DFT results

D022 tantalum trialuminide (space group I4/mmm) by GGA-PBEsol (remark: without LO-TO splitting) -> ω_max(Γ) 360 cm^-1
InGa2Sb3 (space group P63mc) by HSE (remark: doubtful: the step to a band edge, which was taken from another method's bands, may not hold here) -> calculated electronic band gap 0.00 eV
YAu3 (space group Pm-3m) by r²SCAN -> incompressibility 109 GPa
AgInO3 (space group R3m) by GGA-PBE -> density of states within about 0.2 eV of the Fermi energy 0.313 states/eV per atom
B27 titanium monosilicide, uniaxially strained by +3% along [001], zero transverse strain by PET-OMat-S (machine-learned potential) (remark: without LO-TO splitting) -> ω_max(Γ) 425 cm^-1
TaSnSe4 (space group P2/m), uniaxial strain ∥ [001]: +3% by PBE+D3(BJ) -> volume per atom 24.5 Å3/atom
Pd7Ge2Si2 (space group P3m1) by r²SCAN -> volume per atom 16.0 Å3/atom
SrPbDySbO6 (space group F-43m) by SevenNet-0 (machine-learned potential) -> ΔHf -2.28 eV/atom
LiScN2I2 (space group P21/c) by GGA-PBEsol -> average distance from the I site to its 3 nearest neighbors 2.911 Å
Ge3SiO8 (space group Cmmm) by MACE-MPA-0 (machine-learned potential) -> volume per atom 9.3 Å3/atom
copper aluminum oxide (space group P3m1) by PW91 (remark: doubtful: it includes the strain energy of another functional's geometry) -> ΔHf -1.63 eV/atom
CdHgTe2 (space group R3m), uniaxial strain ∥ [1-100]: -1.5% by DFT-LDA -> strain-induced change in total energy 0.954 meV atom⁻¹, uniaxial tensile stress (negative in compression) -0.607 GPa
CaZrC4 (space group P-1) by GGA-PBEsol -> volume per atom 12.7 Å3/atom
brookite (titanium dioxide), (001) plane strained biaxially by +2.4% by GGA-PBEsol -> mean in-plane stress σ∥ (positive = tensile) 7.253 GPa
Ca2CuNiO6 (space group P4/mmm) by BLYP -> density of states within about 0.2 eV of the Fermi energy 0.870 states/eV per atom, spin polarization near the Fermi level -54.52 %
Pb2HfTiO6 (space group Amm2) by PBE0 -> calculated direct gap Eg,dir 4.341 eV
TaWS2Se2 (space group P3m1), (0001)-plane biaxial strain: +1.5%, cell clamped out of plane by rVV10 -> calculated electronic band gap 0.00 eV
BaPbO2 (space group Pma2) by MACE-MPA-0 (machine-learned potential) -> volume per atom 21.0 Å3/atom
InGaAl2N4 (space group Pm) by HSE06@PBE -> calculated direct gap Eg,dir 2.730 eV
lithium hexafluoroplatinate(IV) (space group P42/mnm), (001) plane strained biaxially by +1% by mBJ (remark: doubtful) -> me* 2.95 m₀
Ca2BeF6 (space group Immm) by PBE0@PBE -> calculated direct gap Eg,dir 9.088 eV
WIr3O8 (space group R-3), (0001) plane strained biaxially by -1.2% by PET-OMAD-S (machine-learned potential) -> strain-induced change in total energy 3.437 meV atom⁻¹, mean in-plane stress σ∥ (positive = tensile) -5.239 GPa
SiGe3C4 (space group P-43m), uniaxial strain ∥ [001]: +2% by GW (G0W0 from PBE) -> calculated electronic band gap 2.28 eV
Pt2Pd2GeSi3 (space group Pm), (001) plane strained biaxially by -0.5% by vdW-DF -> density of states within about 0.2 eV of the Fermi energy 0.291 states/eV per atom